Calculations on a Si-for-Al substitution paired with an Al vacancy in α-Al₂O₃ in R3̄c, rhombohedral (charge -2, atom: O with 3 Al at 1.76 to 1.84 Å, 2.1 Å from the defect) with r2SCAN yield a QTAIM atomic charge of O in the ground state of -1.64 e and a Bader charge difference Δq of O (defective minus pristine crystal) of 0.03 e.

With r2SCAN, we obtain for interstitial O paired with interstitial O in cubic Y₂O₃ (in the q = 0 charge state) a Bader charge of one O atom 4.2 Å from the defect center of -1.45 e and a Bader charge of one O atom 4.3 Å from the defect center of -1.46 e.

With r2SCAN on r2SCAN+rVV10 geometries, we obtain for an O atom (in O3; bonded to 2 O) of reacted O3 (turned into CH3O3 (with CH3 from the slab, on Si)) on CH₃-terminated α-cristobalite SiO₂(101) (4.9 Si-CH₃/nm²) (adsorbate coverage of 0.61 per nm²) (remark: other products may be lower) an atoms-in-molecules (AIM) charge on O in the ground state of -0.07 e.

Calculations on Oᵢ diffusion in trigonal Ni₂Al₃ in P3̄m1, trigonal (highest-energy transition state of (001) in-plane migration, O with 2 Al and 1 Ni neighbors) with r2SCAN yield a partial charge on oxygen from Bader analysis of -1.57 e and an O Bader volume of 12.2 Å³.

Calculations on an O atom (bonded to 1 Al at 1.87 Å, 2 Hf at 2.06 to 2.15 Å and 1 W at 2.59 Å; bonded to the added Al; 1.7 Å into the monoclinic HfO2(010) from the electrode's outer plane) at Al on W's site (in the electrode's outer plane) in a stack of W(110)/m-HfO₂(010)/W(110) (+5.6 O/nm²) with r2SCAN (remark: one small model of the interface) yield an oxygen net charge from Bader partitioning of the ground-state density of -1.49 e and an electron accumulation on the atom upon its core ionization, counted over bands within approx. 1 eV of the Fermi level of -0.01.

With r2SCAN, we obtain for Cl on O's site next to interstitial H in monoclinic ZrO2 in P21/c (charge 0, on the O site with 3 Zr at 2.05 to 2.16 Å) a Bader charge of one O atom 3.1 Å from the defect center of -1.35 e, a Bader charge of one O atom 3.2 Å from the defect center of -1.35 e, a Bader charge on a single O atom at 3.4 Å from the defect centre, the lower of 2 distinct values there of -1.35 e, a Bader charge of one O atom 3.4 Å from the defect center (higher value of the 2 types at that distance) of -1.29 e, a Bader charge of one Zr atom 3.7 Å from the defect center of 2.65 e and a Bader charge of one O atom 3.7 Å from the defect center of -1.35 e.

Calculations on an O atom (bonded to 2 Si of the surface) of reacted N2O (split into N2 (on Co) and O (on Si)) on Si-terminated bare CoSi₂(111) surface (outermost trilayer Si-Co-Si) (adsorbate coverage of 0.91 per nm²) with r2SCAN on r2SCAN+rVV10 geometries (remark: other products may be lower) yield an atoms-in-molecules (AIM) charge on O in the ground state of -1.62 e, an O Bader charge (core-hole state, incl. hole charge) of -1.03 e and a gain in QTAIM electron population of the adsorbate due to the core hole (exaggerates the charge transfer) of 0.41.

Calculations on a F-for-O substitution paired with an In-for-Hf substitution in monoclinic HfO₂ (0 charge state, on the oxygen site with 3 hafnium neighbors between 2.04 and 2.14 Å) with r2SCAN yield a Bader charge on a single O atom at 2.1 Å from the defect centre, the lower of 2 distinct values there of -1.35 e, a Bader charge of one O atom 2.1 Å from the defect center (higher value of the 2 types at that distance) of -1.28 e, a Bader charge of one O atom 2.2 Å from the defect center of -1.28 e, a Bader charge of one O atom 2.4 Å from the defect center of -1.33 e, a Bader charge of one Hf atom 2.6 Å from the defect center of 2.65 e and a Bader charge of one Hf atom 2.7 Å from the defect center of 2.67 e.

Calculations on a surface O atom (bonded to Ga, Zn and In, and to Ga of the adsorbate; 1.7 Å below the adsorbate-free surface's top heavy atom) beside intact adsorbed GaCl3 on bare amorphous InGaZnO4 (coverage 0.86 per nm²) with r2SCAN on r2SCAN+rVV10 geometries (remark: one small patch, and a learned potential made the glass; partly dissociated, with a bond stretched by over 18%) yield an atoms-in-molecules (AIM) charge on O in the ground state of -1.29 e and an O Bader charge (core-hole state, incl. hole charge) of -0.81 e.

With r2SCAN, we obtain for Al on Ga's site next to interstitial Ga in beta-Ga2O3 in C2/m (charge +3, on the Ga site with 4 O at 1.84 to 1.87 Å, atom: O with 1 Al at 1.84 Å and 3 Ga at 1.85 to 2.16 Å, 1.7 Å from the defect) a QTAIM atomic charge of O in the ground state of -1.42 e and a Bader charge difference Δq of O (defective minus pristine crystal) of -0.11 e.

Calculations on a surface O atom (bonded to 4 In; 2.2 Å below the surface's top heavy atom; one of 3 alike) of hydroxylated bixbyite In2O3(111), with 3.4 bridging OH per nm² with r2SCAN on r2SCAN+rVV10 geometries yield an atoms-in-molecules (AIM) charge on O in the ground state of -1.28 e and an O Bader charge (core-hole state, incl. hole charge) of -0.81 e.

With r2SCAN, we obtain for a Hf-for-Ti substitution in tetragonal SrTiO₃ (in the q = 0 charge state) an average Bader charge of 6 O atoms 2.0 Å from the defect center of -1.33 e, an average Bader charge of 8 Sr atoms 3.4 Å from the defect center of 1.62 e, a Bader charge of one Ti atom 3.9 Å from the defect center of 2.30 e and a Bader charge of one Ti atom 4.0 Å from the defect center of 2.30 e.